Calculations on the Pb(110) (Fm-3m)/Al5C3N(0001) (P63/mmc) interface with r²SCAN+rVV10 yield a shortest distance across of 2.99 Å and an interface dipole of 0.390 eV. Calculations on Cmc21 K2Se3(110) on R-3m RbHoSe2(0001) with r²SCAN+rVV10 with HSE06 band edges (remark: 4f levels left out) yield a valence offset (film less substrate) of -0.709 eV and a conduction offset (film less substrate) of -1.79 eV. Calculations on monolayer PtO2 stacked on monolayer SnSe2 with r²SCAN+rVV10 yield a binding energy of 15.4 meV/Å², a spacing of 3.01 Å and an interface dipole of 0.192 eV. With r²SCAN+rVV10, we obtain for the Sn(101) (I41/amd)/PtSi(101) (Pnma) interface, fit 3 a work of separation of 1.81 J/m², a shortest distance across of 2.69 Å and a contact potential of -1.04 eV. Calculations on a Co2B(101) (I4/mcm) contact to AlInAs2(100) (P-4m2) [zincblende (110)] with r²SCAN+rVV10 with HSE06 band edges (remark: this method failed a lab check: a barrier's change between two metals on one substrate) yield an electron barrier of 0.345 eV and a hole barrier of 1.05 eV. With r²SCAN+rVV10, we obtain for the K(110) (Im-3m)/InSe(0001) (P-6m2) interface a shortest distance across of 3.13 Å and an interface dipole of -2.18 eV. Calculations on the KTaO3/La0.5Y0.5ScO3 heterojunction (substrate: LaScO3(001)) with a dielectric-dependent hybrid with spin–orbit coupling (remark: this method failed a lab check: barrier for electrons) yield an electron barrier from the first layer into the second of 2.48 eV. With r²SCAN+rVV10 with HSE06 band edges, we obtain for a TiW(111) (Fd-3m) [bcc (111)] contact to Sr3P2O8(0001) (R-3m) (remark: this method failed a lab check: a barrier's change between two metals on one substrate) an electron barrier of 2.53 eV and a hole barrier of 5.00 eV. With r²SCAN+rVV10, we obtain for the LaMg(111) (Pm-3m)/Nb5Si3(101) (I4/mcm) interface a work of separation of 2.86 J/m², a shortest distance across of 2.63 Å and a contact potential of -1.46 eV. Calculations on R-3c TeO3(0001) on P3121 AlPO4(0001) with r²SCAN+rVV10 with HSE06 band edges yield a valence offset (film less substrate) of 0.617 eV and a conduction offset (film less substrate) of -4.08 eV. With r²SCAN+rVV10, we obtain for the HfGeTe4(010) (Cmc21)/Si(110) (Fd-3m) interface a work of separation of 0.830 J/m², a shortest distance across of 2.65 Å and an interface dipole of -0.762 eV. Calculations on the CaSnF6(01-12) (R-3)/GaAs(110) (F-43m) interface with r²SCAN+rVV10 with HSE06 band edges yield a valence offset (film less substrate) of -6.44 eV and a conduction offset (film less substrate) of 0.229 eV. Calculations on Ca2Ni6P5 (I4/mmm) with r2SCAN meta-GGA yield a bulk modulus of 138 GPa. With HSE06 with spin–orbit coupling, we obtain for the MgZnO (37.5% Mg)/ZnO heterojunction (substrate: In0.375Al0.625N(0001)) (remark: this method failed a lab check: barrier for holes) a hole barrier from the first layer into the second of -0.298 eV. With HSE06 with spin–orbit coupling, we obtain for the Zn0.5Mg0.5Se0.75Te0.25/ZnMgSe (50% Zn) heterojunction (substrate: Zn0.5Mg0.5Se(001)) an electron barrier from the first layer into the second of -0.0624 eV, a hole barrier from the first layer into the second of 0.540 eV, a computed first layer's gap of 2.39 eV and a computed second layer's gap of 2.86 eV. Calculations on the TaN(100) (Fm-3m)/PtSi(100) (Pnma) interface with r²SCAN+rVV10 yield a work of separation of 3.14 J/m², a shortest distance across of 2.52 Å and a contact potential of -1.79 eV. Calculations on the RuAl(110)/1L-Sb2Te3 contact with r²SCAN+rVV10 with HSE06 band edges (remark: the sheet didn't stay whole; this method failed a lab check: a barrier's change between two contacts, against spectra) yield an electron barrier of -0.132 eV and a hole barrier of 0.866 eV. Calculations on the SrCO3(001) (Pnma)/MgMoN2(0001) (P63/mmc) interface with r²SCAN+rVV10 with HSE06 band edges yield a valence offset (film less substrate) of -5.85 eV and a conduction offset (film less substrate) of -0.727 eV. Calculations on the Be(0001) (P63/mmc)/Ga7Te10(01-12) (R32) interface with r²SCAN+rVV10 (remark: this method failed a lab check: work of separation) yield a work of separation of 0.789 J/m². With r2SCAN meta-GGA, we obtain for Ti2GeC MAX phase a net magnetic moment of 0.0 μB/atom. With r²SCAN+rVV10, we obtain for the Ru2B3(10-10) (P63/mmc)/Au(110) (Fm-3m) interface, fit 3 a work of separation of 2.70 J/m², a shortest distance across of 2.15 Å and a contact potential of -0.00483 eV. Calculations on I4/mmm Ba2ZrO4(001) on P63/mmc MoSe2(0001) with r²SCAN+rVV10 yield a work of separation of 0.422 J/m², a shortest distance across of 3.44 Å and an interface dipole of -0.661 eV. With r²SCAN+rVV10, we obtain for Cu(111) on SrHfO3(001) (orthorhombic perovskite structure) (remark: this method failed a lab check: a work of adhesion's change between two substrates) a work of separation of 1.17 J/m², a work of adhesion (at most twice the metal's surface energy) of 1.17 J/m² and a contact angle of 112 degrees. With r²SCAN+rVV10, we obtain for I41md NbAs(001) on Pn-3m Ag2O(100) a shortest distance across of 2.00 Å and an interface dipole of 0.102 eV.